First-principles data

compound  space group  system  theory  remark  result
amorphous InZnO_x (In/Zn = 5/1)  -  O atom (bonded to 4 In; 3.90 Å from the defect) at an O vacancy (charge 0; the missing O was bonded to 3 In; nearest metals In at 1.7 Å, In at 1.8 Å, In at 2.1 Å, In at 3.5 Å and In at 3.8 Å)  r²SCAN  not checked against measurements; a learned potential made the glass; it may ionize in a larger cell; with the core hole its sign may differ  initial-state ΔBE(O 1s) vs. the O mean in the defect-free film 0.00 eV; initial-state oxygen 1s core-electron binding energy minus that of the same atom without the defect -0.01 eV
α-cristobalite SiO2(101) with 4.9 single silanols per nm²  -  band of the Si-O stretch of OH bonded to Si (mixed with the bend of OH bonded to Si; motion of the slab's own bonds; the lower in wavenumber of 2 such; 2 modes per cell) at the reacting site before the step O-MoCl4* + BEt3 → O-MoEtCl3* + BEt2Cl (earlier: MoCl5 binds at O-H and loses Cl as HCl), 1.6 nm² cell  r2SCAN+rVV10  such values missed their lab check in r2SCAN+rVV10  intensity-weighted mean harmonic frequency 911 cm-1; harmonic wavenumber after deuteration (H → D) 926 cm-1
dissociation of adsorbed BHF2 into adsorbed BF2 and H on Ir(100)  -  -  RPBE//rev-vdW-DF2  no saddle, as the path falls straight to the products; a reactant or product has no intact minimum  maximum energy along the proposed reaction path, relative to the gas-phase reactant -0.01 eV
fluorinated bixbyite-type In2O3(111) with 3.4 F atoms/nm² in bridge sites  -  Cl atom (bonded to 2 In of the surface) of reacted SiMe3Cl (split into C3H9FSi (with F from the slab, with no bond to the surface) and Cl (on In)), at a coverage of 0.56/nm²  PBEsol ΔSCF on r2SCAN+rVV10 geometries  its lab check passed, but had no case like this; other products may be lower  Cl 2p3/2 binding energy (referenced to the vacuum level of the adsorbate-free surface, calibrated to one measured line) 204.09 eV
bare (001)-oriented monoclinic WO3 surface  -  ordered monolayer of the phosphonic acid C6H6F9O3P (R-PO(OH)2 → RPO3H* + H*, R = 1H,1H,2H,2H-perfluorohexyl, H* on a surface anion)  r2SCAN+rVV10 on rev-vdW-DF2 geometries  this kind of calculation missed its lab check; at one density or more, protons moved, so the layer isn't quite the equation's product  preferred areal density based on per-molecule energy (1.84 versus 3.69) 1.84 molecules/nm²
Si  -  defect pair of interstitial manganese and substitutional boron (Mn_i–B_Si), overall spin moment 5 μB when the defect charge is +1, 4 μB when it is 0  DD-r2SCAN  such barriers missed their lab check, and real ones can be far lower  Marcus barrier for conduction-band electron capture by the +1 charge state 0.52 eV; classical hole capture barrier at charge 0 from the configuration coordinate diagram 1.05 eV; Marcus barrier for hole capture in charge state 0 1.19 eV
niobium nitride (NbN)  P-6m2, no. 187  palladium diffusing by the vacancy mechanism, Nb sublattice, paired with V_Nb, rich limits at the elemental references or the onset of spontaneous vacancy formation, other compounds not considered  RPBE on r2SCAN geometries  the same calculation in r2SCAN missed its lab check; diffusion in real samples may be far faster  Nb-rich activation energy for diffusion via equilibrium vacancies 4.98 eV; N-rich activation energy for diffusion via equilibrium vacancies 3.08 eV
HfZrO4  P21  Rh on Zr's site, an ordered alloy  r²SCAN  the spin is unsure  μ_Rh in the PAW sphere at defect charge state q = -2 0.84 Bohr magnetons
bare β-Si3N4(0001)  -  surface N atom (bonded to 2 Si, and to N of the adsorbate; 0.3 Å below the adsorbate-free surface's top heavy atom) beside intact adsorbed N2O, coverage 0.67 per nm²  r2SCAN+rVV10  the surface is metastable, as it has a lower form  minimum bond distance r_min(N–Si) 1.74 angstrom; max. N-Si bond distance 1.75 angstrom; d(N_surf–N_ads) 1.37 angstrom
amorphous indium gallium zinc oxide with an atomic ratio of In:Ga:Zn = 1:4:1  -  In atom (bonded to 6 O at 2.08 to 2.44 Å), defect-free, melt-quenched sample 7  LAK on r2SCAN geometries  such values missed their lab check, which had only other elements; a learned potential made the glass; the sign means little, as η is near 1  ¹¹⁵In NQCC (C_Q) -268 MHz
4-cation-layer free-standing (110) slab of α-PbO2-structured GeO2 (Pbcn)  -  3 adsorbed H2O per face per 33 Å² surface unit cell, indices based on a 4.3 × 5.3 × 4.8 Å unit cell  r2SCAN+rVV10  not checked against measurements  ⟨q_Bader⟩ of surface H2O not bound to cations 0.02 e
AuAl2 intermetallic  Fm-3m, no. 225  scandium incorporated on the aluminum sublattice (ScAl), rich limits from the elemental reference phases or the onset of spontaneous vacancy formation, neglecting secondary compound phases  optB86b-vdW on r2SCAN geometries  not checked against measurements  heat of solution of bulk scandium at the Au-rich limit -0.82 eV; heat of solution of bulk scandium at the Al-rich limit -0.16 eV
an adlayer of atomic I on Al-terminated D023-ZrAl3(110)  -  1.47 nm² cell  optB88-vdW//rev-vdW-DF2  not checked against measurements; the surface itself rearranges; at best metastable in rev-vdW-DF2; may be far too high, as forms that rebuild the surface were set aside  mean formation energy per adsorbate at 7.5 per nm², against I2(g) -1.41 eV
Ru(0001), with a quarter layer of O in hcp hollows (2×2)  -  band of the C-C stretch of CH bonded to two C and Pt (mixed with the bend of CH bonded to two C and Pt; the 2nd highest in wavenumber of 3 such; 2 modes per cell) at the reacting site after the step Pt(MeCp)Me3 → Pt(MeCp)Me2* + Me*, 1.0 nm² cell  rev-vdW-DF2  such values missed their lab check in r2SCAN+rVV10; the product may have lower forms  intensity-weighted mean harmonic frequency 1329 cm-1
bare (110) face of InP  -  Cl atom (bonded to In of the surface) of the adsorbed product of the step TiCl4 → TiCl3* + Cl*, at a coverage of 0.68/nm²  HSE06 ΔSCF on r2SCAN+rVV10 geometries  not checked against measurements; the product may have lower forms  Cl 2p3/2 binding energy shift relative to Cl bonded to Ti in gas-phase TiCl4 -3.57 eV
pristine (001) facet of C54-type TiSi2  -  Cl atom (in Cl4Ta; bonded to Ta, and to Ti of the surface; Cl-Ta 2.43 Å, Cl-surface Ti 2.43 Å; one of 2 alike) of reacted TaCl5 (split into Cl4Ta (on Si and Ti) and Cl (on Ti)), at a coverage of 0.64/nm²  PBEsol ΔSCF on r2SCAN+rVV10 geometries  not checked against measurements; the thin slab distorts; the surface is metastable, as it has a lower form; other products may be lower  ΔE_B(Cl 2p3/2) + Φ(adsorbate-free surface), relative to the average over 5 Cl bonded to Ta in gaseous TaCl5 -2.72 eV
(111) face of bare aluminum  -  ordered monolayer of the carboxylic acid C5H10O2 (R-COOH → RCOO* + ½ H2, R = butyl), 3.63 × 10¹⁴ molecules/cm², 1 per cell  rev-vdW-DF2  not checked against measurements  WF of the uncoated surface 4.25 eV
Ge at the Σ13 (320)[001] symmetric tilt grain boundary in fcc Cu  -  one solute atom per 0.69 nm²  r²SCAN  not checked against measurements  surface binding energy of the solute relative to a substitutional site in bulk Cu, negative for binding, for the site inherited from the cleaved boundary -0.88 eV
amorphous indium gallium zinc oxide with an atomic ratio of In:Ga:Zn = 2:1:3  -  In atom (bonded to 5 O and 1 H; to 6 O without the defect; 2.00 Å from the defect) at an O vacancy holding one H (charge -1; as H on metal; the missing O was bonded to 2 In and 2 Zn; nearest metals In at 2.2 Å, In at 2.3 Å, Zn at 2.4 Å, Ga at 2.9 Å and Zn at 3.0 Å)  LAK on r2SCAN geometries  such values missed their lab check, which had only other elements; a learned potential made the glass; it may ionize in a larger cell; metals trap two of the electrons, and in HSE06 such forms are almost never as stable as charge +1  ¹¹⁵In NQCC (C_Q) -167 MHz
Ru2Al3 intermetallic  I4/mmm, no. 139  random substitution of aluminum by ruthenium, 20% of Al sites or 12.0 defects per 100 total sites, initial magnetic moments parallel  GGA-PBEsol  a cell changed shape, which a film might not allow  electronic density of states at the Fermi energy, N(E_F) 0.52 states/(eV atom)
reaction Al(Me-amd)(CH3)2* → Al(CH3)2* + Me-amd* on Al/Cu-terminated θ-CuAl2(101)  -  Me-amd: N,N'-dimethylacetamidinate  optB88-vdW//rev-vdW-DF2  this method puts whole depositions too far uphill  reaction energy for separately adsorbed reactants and products 0.22 eV
p(2×2) asymmetric-dimer reconstruction of clean Ge(100)  -  N atom (bonded to 2 N) of intact adsorbed benzotriazole, at a coverage of 0.78/nm²  r2SCAN ΔSCF on r2SCAN+rVV10 geometries  not checked against measurements; less sure, as electrons probably drifted into a level that the hole pulls down  core-level N 1s binding-energy shift (relative to N bonded to 2 N in gaseous benzotriazole) -0.99 eV; final-state (screening) part of the N 1s shift (relative to N bonded to 2 N in gaseous benzotriazole) -2.87 eV
(111) face of bare gold  -  ordered monolayer of the phosphonic acid C6H6F9O3P (R-PO(OH)2 → RPO3H* + ½ H2, R = 1H,1H,2H,2H-perfluorohexyl), 2.75 × 10¹⁴ molecules/cm², 1 per cell  optB88-vdW on rev-vdW-DF2 geometries  not checked against measurements; noisy by about 0.05 eV; without the herringbone reconstruction  WF of the uncoated surface 5.49 eV
beta-Ga2O3  C2/m  Ca on Ga's site next to interstitial Li, charge +1, spin 1/2, on the Ga site with 6 O at a mean 2.00 Å, about C1 symmetry, nucleus: Ga with 4 O at 1.80 to 1.91 Å, 1.91 Å from the atom with the most spin  DD-PBE0 on HSE06 geometries  -  ⁶⁹Ga quadrupolar coupling constant C_Q 36.9 MHz; atomic spin population (Voronoi partitioning) -0.005 electrons
the gas-phase dissociative electron attachment e⁻ + TaCl3(OiPr)2 → TaCl2(OiPr)2 + Cl⁻  -  -  PBE0-D3(BJ)//ωB97X-D3(BJ)  not checked against measurements  minimum energy thermochemically required for the reaction at 0 K 0.68 eV
W on Ga's site with added H near the interface of amorphous SiO2 on β-Ga2O3(-201)  -  distance into β-Ga2O3 from interface 1: 2.6 Å  HISS  one site in one model; not checked against measurements  passivation reaction energy (negative if exothermic) exchanging atoms with H2 molecules (Fermi level at mid-gap of β-Ga2O3) -0.37 eV
a shorted capacitor of polar (Pca21) Hf0.5Zr0.5O2 (111) between Ru(0001) electrodes  -  6 cation planes thick, ordered alloy, hcp Ru strained to fit the film, abrupt single-domain model, polarization counted from cubic fluorite, with Zn in place of all the outermost cations and 1 O removed for each outermost cation at its top interface, polarized away from the top interface  PBEsol on r2SCAN+rVV10 geometries  not checked against measurements  through-thickness electric field in the film (positive along P, negative against it) -6.3 MV/cm
clean (110) surface of tungsten  -  band of the C-C stretch of CH bonded to two C and W (mixed with the bend of CH bonded to two C and three W; the lower in wavenumber of 2 such; 2 modes per cell) at the reacting site after the step RuCp2 → Ru(C5H5)* + C5H5*, 1.1 nm² surface cell  r2SCAN+rVV10  the product may have lower forms  mean internuclear distance r of the bonds taking part in the stretch 1.477 angstrom; k_∥ (Cartesian, interatomic, along the bond) 19.1 eV/Å²; weight of the assigned motion in the band 36 %
gas-phase ligand exchange SiH2I2 + Al(N(CH3)2)3 → SiH2IN(CH3)2 + Al(N(CH3)2)2I  -  -  PW6B95-D3(BJ)//ωB97X-D3(BJ)  not checked against measurements  activation enthalpy ΔH‡ at 298 K for the singlet pathway from isolated reactants -14.2 kJ mol⁻¹
O-site F in amorphous In-Ga mixed oxide ([In]:[Ga] = 3:1)  -  O site originally coordinated by Ga (1.82 Å) and two In (2.23 and 2.24 Å)  HISS  a learned potential made the glass; not checked against measurements; one site in one model; one of its charges may have a lower form  E_c − ε(+/-) -1.36 eV
gaseous Ru(EtCp)(CO)2  -  name: dicarbonyl(ethylcyclopentadienyl)ruthenium  G0W0@ωB97X-D3(BJ)//ωB97X-D3(BJ)  not checked against measurements  negative of the energy of occupied level 25 relative to vacuum, counted from the highest, degenerate levels grouped 18.3 eV; negative of the energy of occupied level 26 relative to vacuum, counted from the highest, degenerate levels grouped 18.4 eV; negative of the energy of occupied level 27 relative to vacuum, counted from the highest, degenerate levels grouped 20.7 eV; negative of the energy of occupied level 28 relative to vacuum, counted from the highest, degenerate levels grouped 22.8 eV; negative of the energy of occupied level 29 relative to vacuum, counted from the highest, degenerate levels grouped 24.9 eV; negative of the energy of occupied level 30 relative to vacuum, counted from the highest, degenerate levels grouped 27.4 eV
aqueous cleavage of the Si-C bond of SiF3-CH=CH2 (a cluster model of a low-k film, as made or after a plasma) by HF  -  3 additional explicit H₂O, etchant at 1 mol L⁻¹, associative reaction path  LC-ωPBE-D3(BJ)/SMD//B3LYP-D4  this method missed its lab check  free energy of the pre-reaction complex with respect to the isolated reactants at 25 °C 35.8 kJ mol⁻¹; Gibbs free energy of the intermediate (adduct) relative to the separated reactants at 25 °C 15.1 kJ mol⁻¹; G(TS2) − ΣG(isolated reactants) for Si–C breaking with 2 H transfers at 25 °C 108.2 kJ mol⁻¹; ΔG of the product complex vs. separated reactants (25 °C) -76.1 kJ mol⁻¹